o-hafnium(IV) oxide in Pca2₁, W(Hf), charge -1, spin 3/2, about C1 symmetry, nucleus: W with 6 O at 2.07 to 2.23 Å, part of the defect and with the most spin | DD-PBE0 on HSE06 geometries (remark: the electron may be partly the host's own) | Voronoi spin population of the atom: 2.215 electrons
h-BN in P63/mmc, O on N's site next to O on N's site, at the measured lattice, charge -1, spin 1/2, about C1 symmetry, nucleus: N with 3 B at 1.40 to 1.45 Å, 2.39 Å from the atom with the most spin | r2SCAN on HSE06 geometries | Voronoi spin population of the atom: 0.024 electrons
rutile TiO2 in P42/mnm, Mn on Ti's site, charge 0, spin 3/2, about D2h symmetry, nucleus: Mn with 6 O at 1.90 to 1.93 Å, part of the defect and with the most spin | r2SCAN on HSE06 geometries | Voronoi spin population of the atom: 2.801 electrons
3C-carborundum, Fe(Si), 3C polytype, charge -1, spin 5/2, about Td symmetry, nucleus: Fe with 4 C at 2.00 to 2.01 Å, part of the defect and with the most spin | HSE06 | Voronoi spin population of the atom: 3.949 electrons | s-orbital spin population in the atom's PAW sphere: 0.022 electrons | p-orbital spin population in the atom's PAW sphere: 0.139 electrons | d-projected spin magnetization within the atom's PAW sphere: 3.643 electrons
Si (elemental silicon), (Te(Si) + Pt(Si)) complex, charge +1, spin 1/2, about Cs symmetry, nucleus: Te with 3 Si at 2.57 Å and 1 Pt at 2.59 Å, part of the defect, 2.59 Å from the atom with the most spin | DD-PBE0 on HSE06 geometries | Voronoi spin population of the atom: 0.014 electrons
HfZrO4 in Pc, W on Hf's site next to interstitial H, polar orthorhombic phase, Hf and Zr in alternate (001) planes, charge -2, spin 1/2, about C1 symmetry, nucleus: Hf with 7 O at 2.03 to 2.31 Å, 3.83 Å from the atom with the most spin | r2SCAN on HSE06 geometries | Voronoi spin population of the atom: 0.001 electrons
beta-Ga2O3 in C2/m, C on O's site next to Fe on Ga's site, charge +1, spin 2, on the Ga site with 6 O at a mean 2.00 Å and the O site with 3 Ga at a mean 1.87 Å, about Cs symmetry, nucleus: C with 1 O at 1.44 Å, 2 Ga at 1.99 Å and 1 Fe at 2.09 Å, part of the defect, 2.09 Å from the atom with the most spin | r2SCAN on HSE06 geometries (remark: may be spin-contaminated) | Voronoi spin population of the atom: -0.316 electrons
zircon-type hafnium(IV) silicate, (Y(Hf) + Si(Hf)) complex, charge -2, spin 1/2, about C1 symmetry, nucleus: Si with 3 O at 1.70 to 1.75 Å, part of the defect and with the most spin | PBEsol on HSE06 geometries | Voronoi spin population of the atom: 0.589 electrons
hexagonal lanthanum sesquioxide in P3̄m1, (Zr(La) + N(O)) complex, charge +3, spin 1/2, on the O site with 4 La at a mean 2.39 Å, about C1 symmetry, nucleus: La with 7 O at 2.31 to 2.94 Å and 1 N at 2.70 Å, 2.7 Å from the atom with the most spin | PBEsol on HSE06 geometries | Voronoi spin population of the atom: 0.026 electrons
cubic C in Fd-3m, substitutional Mn dopant, charge 0, spin 1/2, about D2d symmetry, nucleus: C with 3 C at 1.51 Å and 1 Mn at 1.76 Å, 1.76 Å from the atom with the most spin, mean of 4 alike | r2SCAN on HSE06 geometries | Voronoi spin population of the atom: -0.021 electrons
sapphire (aluminum(III) oxide), (Si(Al) + Si(Al)) complex, charge +1, spin 1/2, about C1 symmetry, nucleus: Si with 3 O at 1.70 to 1.73 Å, part of the defect and with the most spin | DD-PBE0 on HSE06 geometries (remark: this charge is never the stable one) | Voronoi spin population of the atom: 0.522 electrons
alpha-quartz SiO2 in P3221, N on O's site next to interstitial Na, charge +1, spin 1/2, about C1 symmetry, nucleus: Si with 3 O at 1.59 to 1.63 Å and 1 N at 1.72 Å, 1.72 Å from the atom with the most spin | r2SCAN on HSE06 geometries | Voronoi spin population of the atom: 0.002 electrons